When Ti₃Co₃RuAl in C222₁, No. 20 (+6.75% shear strain between [100] and [010]) is calculated with r2SCAN meta-GGA, the electronic density of states near the Fermi level (within about 0.4 eV) is 0.402 states/eV per atom, the spin polarisation of the electronic states near the Fermi level is 76.56 % and the maximum local spin moment is 1.212 μ_B.

We ran DFT (PBEsol) on PbSi₆C₃Ge₄ in Imm2, No. 44 and found that its electronic density of states near the Fermi level (within about 0.4 eV) is 0.248 states/eV per atom.

We ran HSE06 hybrid DFT on IrGa2O6 in Pnnm (+2% uniaxial strain along [100]) (remark: doubtful: the average over energy may be far from the value at the Fermi level itself, and can even change the other way) and found that its electronic density of states near the Fermi level (within about 0.4 eV) is 0.126 states/eV per atom.

When SnPt₃Te₈ in P3̄m1, No. 164 (+2% biaxial strain in the (0001) plane) is calculated with HSE06+D3(BJ), the electronic density of states near the Fermi level (within about 0.4 eV) is 0.284 states/eV per atom.

When Hf₄CoSe₈ in C2/m, No. 12 is calculated with HSE06 hybrid DFT, the electronic density of states near the Fermi level (within about 0.4 eV) is 0.243 states/eV per atom, the spin polarisation of the electronic states near the Fermi level is 1.79 % and the maximum local spin moment is 1.994 μ_B.

We ran DFT (PBEsol) on FeF₃ (iron trifluoride) in Pm3̄m, No. 221 (spins parallel) (remark: doubtful) and found that its electronic density of states near the Fermi level (within about 0.4 eV) is 0.370 states/eV per atom.

We ran DFT (PBEsol) on Ti5MoFe6 in Immm (+3.6% uniaxial strain along [100], other dimensions held) and found that its electronic density of states near the Fermi level (within about 0.4 eV) is 0.846 states/eV per atom, its spin polarisation of the electronic states near the Fermi level is 34.76 %, its maximum local spin moment is 0.625 μ_B and its uniaxial stress (+ tensile, − compressive) is 10.32 GPa.

We ran MS0 on CaPd₄O₈ in R3̄m, No. 166 and found that its electronic density of states near the Fermi level (within about 0.4 eV) is 0.731 states/eV per atom.

When Nb₃Ru₅Ni₄ in Pmmm, No. 47 is calculated with r2SCAN meta-GGA, the electronic density of states near the Fermi level (within about 0.4 eV) is 0.776 states/eV per atom, the shear modulus (VRH average) is 125.9 GPa, the Hill-averaged Young's modulus is 325.4 GPa, the isotropic Poisson ratio (VRH) is 0.292, the polycrystalline longitudinal elastic wave velocity vl is 6.392 km s⁻¹ and the vt (polycrystal) is 3.464 km s⁻¹.

We ran BEEF-vdW on TaPt₆Pb in Cmmm, No. 65 (P4/mmm order) and found that its electronic density of states near the Fermi level (within about 0.4 eV) is 0.556 states/eV per atom.

When Sn₃Mo₂SSe₉ in P3m1, No. 156 is calculated with DFT-LDA, the electronic density of states near the Fermi level (within about 0.4 eV) is 0.392 states/eV per atom.

When Mn₂IrCo₂PdAl₂ in P4̄m2, No. 115 is calculated with DFT (PBEsol), the electronic density of states near the Fermi level (within about 0.4 eV) is 0.438 states/eV per atom, the spin polarisation of the electronic states near the Fermi level is 48.90 % and the maximum local spin moment is 3.190 μ_B.

When PdNi8CuSn2 in P3m1 is calculated with r²SCAN+rVV10, the electronic density of states near the Fermi level (within about 0.4 eV) is 1.094 states/eV per atom.

When RhAg₇ in Fm3̄m, No. 225 is calculated with HSE06 hybrid DFT, the electronic density of states near the Fermi level (within about 0.4 eV) is 0.302 states/eV per atom, the shear modulus (VRH average) is 31.79 GPa, the Hill-averaged Young's modulus is 86.59 GPa, the C11 is 159.0 GPa, the C12 is 61.12 GPa and the C13 is 93.19 GPa.

We ran r2SCAN meta-GGA on Zr2PdAuGa2 in P-3m1 (P-3m1 order with 38% unlike pairs) and found that its electronic density of states near the Fermi level (within about 0.4 eV) is 0.583 states/eV per atom.

When RbNiSe₂ in C2/c, No. 15 is calculated with DFT (PBEsol), the electronic density of states near the Fermi level (within about 0.4 eV) is 0.735 states/eV per atom.